## HfSn3Se8 in I-42m, -0.75% (001) biaxial strain
DFT (PBEsol) results
D(E) averaged from about 0.4 eV below to about 0.4 eV above EF: 0.265 states/eV per atom
E_strain: 1.055 meV atom⁻¹
average in-plane stress (σxx + σyy)/2 (tensile > 0): -0.911 GPa

## GeSi5C5Sn in Pm, -1% (001) biaxial strain
r2SCAN meta-GGA results
D(E) averaged from about 0.4 eV below to about 0.4 eV above EF: 0.106 states/eV per atom

## ZrMoN2 in P3m1, +3.38% shear strain between [0001] and [1-100]
LAK results
D(E) averaged from about 0.4 eV below to about 0.4 eV above EF: 0.412 states/eV per atom

## W3VS4Te4 in P3m1
DFT (PBE) results
D(E) averaged from about 0.4 eV below to about 0.4 eV above EF: 0.192 states/eV per atom
spin polarization around the Fermi energy: -30.42 %
maximum local spin moment: 0.889 Bohr magnetons

## W2GeSi3 in Cmmm
r2SCAN meta-GGA results
D(E) averaged from about 0.4 eV below to about 0.4 eV above EF: 0.123 states/eV per atom

## AgSe in Cccm
WC results
D(E) averaged from about 0.4 eV below to about 0.4 eV above EF: 0.360 states/eV per atom

## MgCr4O8 in F-43m, ISPIN = 1
AM05 results
remark: doubtful
D(E) averaged from about 0.4 eV below to about 0.4 eV above EF: 0.559 states/eV per atom

## Fe3PtPd4Ni4 in Pmm2, strained +1.5% in shear between [100] and [010]
DFT (PBE) results
D(E) averaged from about 0.4 eV below to about 0.4 eV above EF: 0.950 states/eV per atom
spin polarization around the Fermi energy: -58.31 %
maximum local spin moment: 3.202 Bohr magnetons
E_strain: 0.951 meV atom⁻¹
τ_shear: 1.562 GPa

## Y5Bi3 in P63/mcm
WC results
D(E) averaged from about 0.4 eV below to about 0.4 eV above EF: 0.760 states/eV per atom

## Sb4SeS in P-3m1, on the lattice of Bi4SeS
vdW-DF results
remark: doubtful
D(E) averaged from about 0.4 eV below to about 0.4 eV above EF: 0.499 states/eV per atom

## ScRh6C2Se2 in Pm, +3% biaxial strain in the (010) plane, other dimensions held
DFT (PBEsol) results
D(E) averaged from about 0.4 eV below to about 0.4 eV above EF: 0.637 states/eV per atom
average in-plane stress (σxx + σyy)/2 (tensile > 0): 7.319 GPa

## Ti2AlN3 in P63mc
DFT (PBEsol) results
D(E) averaged from about 0.4 eV below to about 0.4 eV above EF: 0.394 states/eV per atom